Computed values

La3Bi2Te (Immm) | r2SCAN+rVV10 | imaginary part of the interband dielectric function at 0.5 eV 0.88 | imaginary part of the interband dielectric function at 0.75 eV 0.30 | imaginary part of the interband dielectric function at 1 eV 0.17 | imaginary part of the interband dielectric function at 1.25 eV 0.45 | imaginary part of the interband dielectric function at 1.5 eV 4.4 | imaginary part of the interband dielectric function at 2 eV 8.6
orthorhombic BiLaO3 (Pnma) | r2SCAN meta-GGA | calculated lowest direct energy gap with spin–orbit effects 2.97 eV
monoclinic K3NpO4 (P2/c) | r2SCAN shifted to the HSE06 gap | long-wavelength index of refraction 1.79 | ε_inf 3.21 | index of refraction at 589 nm 1.83 | long-wavelength Δn 0.129 | birefringence Δn at 589 nm 0.149 | ν_d 23
monoclinic Ca2Ga3Sn (Cm) | r2SCAN meta-GGA | L* value 80 | color coordinate a* -5 | CIELAB yellow-blue coordinate b* -4 | CIELAB chroma 7
monoclinic As2EuHfO8 (C2) | r2SCAN meta-GGA | conduction-band effective mass 0.59 m_0
tetragonal LiMnP (P4/nmm) | r2SCAN meta-GGA | volume per atom 15.8 A^3/atom
triclinic NbS3 | r2SCAN+rVV10 shifted to the HSE06 gap | long-wavelength index of refraction 3.11 | ε_inf 9.66 | index of refraction at 589 nm 3.43 | long-wavelength Δn 0.487 | birefringence Δn at 589 nm 1.087 | photon energy hν at the 1 per micron onset of direct absorption 1.40 eV
CuTcF7 (C2/c) | r2SCAN shifted to the HSE06 gap | calculated absorption edge offset above E_g 0.23 eV | photon energy hν at the 10 per micron onset of direct absorption 3.17 eV | absorption coefficient at 589 nm from direct transitions 0.00 per μm | η_max of an ideal 0.5 μm thick solar cell (direct transitions only) 7.6 %
cubic K2O6OsPa (Fm-3m) | r2SCAN meta-GGA | density of states effective mass for electrons 2.3 m_0 | effective density of states for electrons at T = 300 K 8.6e+19 cm⁻³ | gap to the next-higher conduction band in the same spin channel 0.44 eV | effective mass of a hole (m*_h) 1.2 m_0 | valence-band density-of-states effective mass 2.5 m_0 | N_V (300 K) 1e+20 cm⁻³
monoclinic Br12Mn5Ni (C2/m) | r2SCAN+U+rVV10 | first-neighbor distance r(Ni–Br) 2.58 Å | first-neighbor distance r(Mn–Br) 2.68 Å
monoclinic Nb2NpO8 (C2/m) | r2SCAN meta-GGA | hole effective mass along [010] 15 m_0
rhombohedral K3Se8Y3Zr (R-3m) | HSE06 hybrid DFT | calculated band gap 2.23 eV